Computed values

BEEF-vdW run on cubic perovskite cesium magnesium chloride (remark: without LO-TO splitting) finished: top zone-centre optical mode = 204 cm^-1
DFT-r2SCAN run on NbIr3 (space group Pm-3m), +3% uniaxial strain along [110] (remark: without LO-TO splitting) finished: top zone-centre optical mode = 175 cm^-1
rVV10 run on monoclinic Ge2S3Se (space group Pm), +2% biaxial strain parallel to (100) (remark: without LO-TO splitting) finished: top zone-centre optical mode = 328 cm^-1
DFT-PBEsol run on monoclinic Ca2N2Cl (space group C2/c) (remark: without LO-TO splitting) finished: top zone-centre optical mode = 1307 cm^-1
r2SCAN+rVV10 run on VWSe2Te2 (space group P-6m2) (remark: without LO-TO splitting) finished: top zone-centre optical mode = 322 cm^-1
DFT-PBEsol run on Ba2ZrTiO6 (space group Fm-3m), +0.75% uniaxial strain along [111] (remark: without LO-TO splitting) finished: top zone-centre optical mode = 774 cm^-1
PET-OMat-S (machine-learned potential) run on monoclinic Sc2InAl3Sb6 (space group Pm) (remark: without LO-TO splitting) finished: top zone-centre optical mode = 260 cm^-1
DFT (LDA) run on trigonal SnGe5 (space group P3m1) (remark: without LO-TO splitting) finished: top zone-centre optical mode = 281 cm^-1
CHGNet 0.3.0+D3(BJ) (machine-learned potential) run on In3Ga3Sb2P4 (space group Cm), +1.6% biaxial strain in the (001) plane, other dimensions held (remark: without LO-TO splitting) finished: top zone-centre optical mode = 247 cm^-1
SG4 run on RbTaF6 (space group Fm-3m) (remark: without LO-TO splitting) finished: top zone-centre optical mode = 682 cm^-1
DFT-PBEsol run on tetragonal TiZn2Si (space group P4/mmm), -1% biaxial strain parallel to (001) (remark: without LO-TO splitting) finished: top zone-centre optical mode = 357 cm^-1
DFT-HSE06 run on rhombohedral La2NiTe (space group R-3m), using the La2PtTe cell parameters (remark: without LO-TO splitting) finished: top zone-centre optical mode = 134 cm^-1
Stillinger-Weber (force field) run on monoclinic Zn7S4TeSe2 (space group Cm) (remark: without LO-TO splitting) finished: top zone-centre optical mode = 445 cm^-1
PET-OMat-S (machine-learned potential) run on tetragonal AuPN2 (space group I-42d) (remark: without LO-TO splitting) finished: top zone-centre optical mode = 1024 cm^-1
GAM run on In3AlP3Bi (space group Cm) (remark: without LO-TO splitting) finished: top zone-centre optical mode = 363 cm^-1
MACE-MPA-0 (machine-learned potential) run on orthorhombic Li2MgBr4 (space group Cmmm), sheared by +0.75% between the [100] and [001] axes (remark: without LO-TO splitting) finished: top zone-centre optical mode = 328 cm^-1